DFT results

According to rVV10, Ba1 O6 Pb1 Zr2 [Pmm2] (-1.5% [001] uniaxial strain) has an energy difference ΔE with respect to the unstrained lattice of 2.249 meV atom⁻¹ and an applied uniaxial stress (σ > 0 for tension) of -3.110 GPa.
At the PBEsol level, marcasite-type RuSb2 (+2% biaxial strain in (001), no Poisson relaxation) shows an energy difference ΔE with respect to the unstrained lattice of 18.02 meV atom⁻¹ and an average in-plane stress (σ_xx + σ_yy)/2 (tensile > 0) of 6.615 GPa.
According to EAM (force field), Al6 Co1 Pt3 [P3m1] ((0001) plane strained biaxially by +0.8%) has an energy difference ΔE with respect to the unstrained lattice of 0.870 meV atom⁻¹ and an average in-plane stress (σ_xx + σ_yy)/2 (tensile > 0) of 1.079 GPa.
According to PET-OMAD-S (machine-learned potential), ordered Mg0.5Zn0.5Te [P-4m2] ((110) plane strained biaxially by +0.8%) has an energy difference ΔE with respect to the unstrained lattice of 0.562 meV atom⁻¹ and an average in-plane stress (σ_xx + σ_yy)/2 (tensile > 0) of 0.369 GPa.
At the PET-OMat-S (machine-learned potential) level, ordered Hf0.5Zr0.5O2 [I41/a] ((001) plane strained biaxially by +3%) shows an energy difference ΔE with respect to the unstrained lattice of 33.20 meV atom⁻¹ and an average in-plane stress (σ_xx + σ_yy)/2 (tensile > 0) of 14.74 GPa.
At the PET-OMAD-S (machine-learned potential) level, Ag3 Al5 [P4/mmm] ((001) plane strained biaxially by +2%) shows an energy difference ΔE with respect to the unstrained lattice of 6.355 meV atom⁻¹ and an average in-plane stress (σ_xx + σ_yy)/2 (tensile > 0) of 2.984 GPa.
According to PBEsol, YLuSi2O7 [C2] (+1.5% uniaxial strain along [010]) has an energy difference ΔE with respect to the unstrained lattice of 0.900 meV atom⁻¹ and an applied uniaxial stress (σ > 0 for tension) of 1.684 GPa.
At the MACE-MPA-0 (machine-learned potential) level, Ag1 Au2 Co1 Sn4 [P2/m] (+0.5% [010] uniaxial strain) shows an energy difference ΔE with respect to the unstrained lattice of 0.097 meV atom⁻¹ and an applied uniaxial stress (σ > 0 for tension) of 0.280 GPa.
At the revTPSS level, CdHgSeTe [Pmm2] (+3.6% shear strain between [001] and [010]) shows an energy difference ΔE with respect to the unstrained lattice of 2.252 meV atom⁻¹ and a τ_shear of 0.625 GPa.
According to GFN1-xTB (tight binding), Ge3 Si7 Sn4 [Imm2] (+0.5% [010] uniaxial strain) has an energy difference ΔE with respect to the unstrained lattice of 0.155 meV atom⁻¹ and an applied uniaxial stress (σ > 0 for tension) of 0.361 GPa.
According to PBE, Co1 Mo2 Ni1 P2 [P-62m] (+4.5% shear deformation between [0001] and [1-100]) has an energy difference ΔE with respect to the unstrained lattice of 9.625 meV atom⁻¹ and a τ_shear of 5.536 GPa.
According to MACE-MPA-0 (machine-learned potential), rhombohedral BiFeO3 ((0001) plane strained biaxially by +0.5%) has an energy difference ΔE with respect to the unstrained lattice of 0.585 meV atom⁻¹ and an average in-plane stress (σ_xx + σ_yy)/2 (tensile > 0) of 1.417 GPa.
According to PBE, ordered Ta0.5Nb0.5Co2 [P-6m2] ((0001) plane strained biaxially by -1.6%) (remark: doubtful) has an energy difference ΔE with respect to the unstrained lattice of 7.754 meV atom⁻¹.
At the PBE level, ScGaN2 [P4/mmm] (+0.8% uniaxial strain along [110]) shows an energy difference ΔE with respect to the unstrained lattice of 0.546 meV atom⁻¹ and an applied uniaxial stress (σ > 0 for tension) of 2.009 GPa.
According to PBE, quartz (SiO2) [P3221] (+1.6% biaxial strain in (0001), no Poisson relaxation) has an energy difference ΔE with respect to the unstrained lattice of 1.172 meV atom⁻¹ and an average in-plane stress (σ_xx + σ_yy)/2 (tensile > 0) of 1.216 GPa.
According to LDA, Hg2 S6 Te1 Zn5 [R3m] ((0001) plane strained biaxially by -1%) has an energy difference ΔE with respect to the unstrained lattice of 1.566 meV atom⁻¹ and an average in-plane stress (σ_xx + σ_yy)/2 (tensile > 0) of -1.177 GPa.
At the PBEsol level, KNaGa2Te4 [I422] (+1% uniaxial strain along [110]) shows an energy difference ΔE with respect to the unstrained lattice of 0.317 meV atom⁻¹ and an applied uniaxial stress (σ > 0 for tension) of 0.345 GPa.
At the PBEsol level, Au4 Cd1 Ge1 La2 [R-3m] ((10-10) plane strained biaxially by +1.6%) shows an energy difference ΔE with respect to the unstrained lattice of 2.241 meV atom⁻¹ and an average in-plane stress (σ_xx + σ_yy)/2 (tensile > 0) of 1.158 GPa.
At the PBE level, stannite Cu2ZnGeTe4 (+2% biaxial strain in (100), no Poisson relaxation) shows an energy difference ΔE with respect to the unstrained lattice of 6.784 meV atom⁻¹ and an average in-plane stress (σ_xx + σ_yy)/2 (tensile > 0) of 1.909 GPa.
At the PET-OMAD-S (machine-learned potential) level, In6 Se7 [P21/m] (+2.4% biaxial strain in (001), no Poisson relaxation) shows an energy difference ΔE with respect to the unstrained lattice of 8.098 meV atom⁻¹ and an average in-plane stress (σ_xx + σ_yy)/2 (tensile > 0) of 2.005 GPa.
According to PET-OMat-S (machine-learned potential), ZrTi3Re8 [P3m1] (+2.25% shear strain between [11-20] and [1-100]) has an energy difference ΔE with respect to the unstrained lattice of 1.675 meV atom⁻¹ and a τ_shear of 1.412 GPa.
According to rigid-ion Morse (force field), Al2 O6 Sr1 Zr1 [Imm2] ((001) plane strained biaxially by -0.8%) has an energy difference ΔE with respect to the unstrained lattice of 1.409 meV atom⁻¹ and an average in-plane stress (σ_xx + σ_yy)/2 (tensile > 0) of -2.719 GPa.
According to SevenNet-0 (machine-learned potential), Ag1 Cu1 Pd1 Sn1 [Pm] (+2.4% biaxial strain in (100), no Poisson relaxation) has an energy difference ΔE with respect to the unstrained lattice of 12.31 meV atom⁻¹ and an average in-plane stress (σ_xx + σ_yy)/2 (tensile > 0) of 4.551 GPa.
At the PBE level, ordered Ge0.75Si0.25 [P3m1] (-0.5% [0001] uniaxial strain) shows an energy difference ΔE with respect to the unstrained lattice of 0.280 meV atom⁻¹ and an applied uniaxial stress (σ > 0 for tension) of -0.771 GPa.
At the PET-OMat-S (machine-learned potential) level, Co3Ni2Si10 [R-3m] (-4.5% biaxial strain in the (11-20) plane) shows an energy difference ΔE with respect to the unstrained lattice of 50.71 meV atom⁻¹ and an average in-plane stress (σ_xx + σ_yy)/2 (tensile > 0) of -15.62 GPa.
At the GFN1-xTB (tight binding) level, osbornite (TiN) (+0.5% [110] uniaxial strain) shows an energy difference ΔE with respect to the unstrained lattice of 0.218 meV atom⁻¹ and an applied uniaxial stress (σ > 0 for tension) of 1.299 GPa.
According to MACE-MPA-0+D3(BJ) (machine-learned potential), ordered W0.25Mo0.75S2 [Imm2] ((010) plane strained biaxially by -1.2%) has an energy difference ΔE with respect to the unstrained lattice of 5.967 meV atom⁻¹ and an average in-plane stress (σ_xx + σ_yy)/2 (tensile > 0) of -4.594 GPa.
According to EAM (force field), Al6 Ta1 Ti1 [Cmmm] ((001) plane strained biaxially by +1.5%) has an energy difference ΔE with respect to the unstrained lattice of 3.145 meV atom⁻¹ and an average in-plane stress (σ_xx + σ_yy)/2 (tensile > 0) of 1.903 GPa.
At the PET-OMat-S (machine-learned potential) level, MgCd3Hg3Te7 [R3m] (-1% biaxial strain in the (0001) plane) shows an energy difference ΔE with respect to the unstrained lattice of 1.510 meV atom⁻¹ and an average in-plane stress (σ_xx + σ_yy)/2 (tensile > 0) of -0.669 GPa.
According to GFN1-xTB (tight binding), Co3 Ni1 Si8 [C2/m] (+1% biaxial strain in (001), no Poisson relaxation) has an energy difference ΔE with respect to the unstrained lattice of 2.706 meV atom⁻¹ and an average in-plane stress (σ_xx + σ_yy)/2 (tensile > 0) of 2.952 GPa.
At the PBE level, a sheet of BiSbSe3 (+1% biaxial strain in its plane) shows an energy difference ΔE with respect to the unstrained lattice of 1.481 meV atom⁻¹ and an average in-plane stress (tensile positive) of 0.815 N/m.
At the SevenNet-0+D3(BJ) (machine-learned potential) level, Cu7 In1 O4 [P2/m] (-1.5% [001] uniaxial strain) (remark: doubtful: it relaxed to a cell whose proportions differ from the given one's by over 8%) shows an energy difference ΔE with respect to the unstrained lattice of 0.611 meV atom⁻¹ and an applied uniaxial stress (σ > 0 for tension) of -0.963 GPa.